Computed values

At the BEEF-vdW on rev-vdW-DF2 geometries level, an ordered monolayer of C6H6O (R-OH → RO* + H*, R = phenyl, H* on a surface anion) on bare anatase TiO2(101) (remark: not checked against measurements; a small difference, which magnifies errors) shows a reaction energy per additional molecule as coverage goes from 2.58 to 3.45 nm⁻² (negative if favourable) of -1.1 eV and a reaction energy per additional molecule as coverage goes from 3.45 to 5.17 nm⁻² (negative if favourable) of 0.0 eV.
According to rev-vdW-DF2, an ordered monolayer of the carboxylic acid C13H23F3O2 (R-COOH → RCOO* + ½ H2, R = 12,12,12-trifluorododecyl) on bare W(110) surface (remark: not checked against measurements; a small difference, which magnifies errors; at one density or more, a carboxylate has bent over, and binds through its carbon too) has a reaction energy per additional molecule as coverage goes from 3.54 to 4.04 nm⁻² (negative if favourable) of -1.8 eV and a reaction energy per additional molecule as coverage goes from 4.04 to 4.72 nm⁻² (negative if favourable) of -3.6 eV.
At the BEEF-vdW on rev-vdW-DF2 geometries level, an ordered monolayer of the phosphonic acid C12H27O3P (R-PO(OH)2 → RPO3H* + ½ H2, R = dodecyl) on bare Ti(0001) surface (remark: not checked against measurements; r2SCAN+rVV10's magnetism here may be an artefact; a small difference, which magnifies errors; at one density or more, without spin, though the layer may be magnetic; at one density or more, a packing that reacted further is lower, so the layer may not last) shows a reaction energy per additional molecule as coverage goes from 3.85 to 4.49 nm⁻² (negative if favourable) of -4.4 eV.
At the BEEF-vdW on rev-vdW-DF2 geometries level, an ordered monolayer of the thiol C11H22S (R-SH → RS* + ½ H2, R = undec-10-enyl) on unfunctionalized RuAl(110) (remark: not checked against measurements; r2SCAN+rVV10's magnetism here may be an artefact; a small difference, which magnifies errors) shows a reaction energy per additional molecule as coverage goes from 3.19 to 3.99 nm⁻² (negative if favourable) of -3.0 eV and a reaction energy per additional molecule as coverage goes from 3.99 to 5.32 nm⁻² (negative if favourable) of -1.3 eV.
According to rev-vdW-DF2, an ordered monolayer of the thiol C12H23F3S (R-SH → RS* + ½ H2, R = 12,12,12-trifluorododecyl) on unfunctionalized NiAl(110) (remark: not checked against measurements; a small difference, which magnifies errors) has a reaction energy per additional molecule as coverage goes from 2.89 to 3.46 nm⁻² (negative if favourable) of -2.1 eV and a reaction energy per additional molecule as coverage goes from 3.46 to 4.33 nm⁻² (negative if favourable) of -1.9 eV.
At the r2SCAN+rVV10 on rev-vdW-DF2 geometries level, an ordered monolayer of the phosphonic acid C10H6F17O3P (R-PO(OH)2 → RPO3H* + ½ H2, R = 1H,1H,2H,2H-perfluorodecyl) on bare Cu(110) (remark: not checked against measurements; a thicker slab binds a little more weakly; a small difference, which magnifies errors) shows a reaction energy per additional molecule as coverage goes from 2.79 to 3.19 nm⁻² (negative if favourable) of -3.4 eV and a reaction energy per additional molecule as coverage goes from 3.19 to 3.72 nm⁻² (negative if favourable) of -3.3 eV.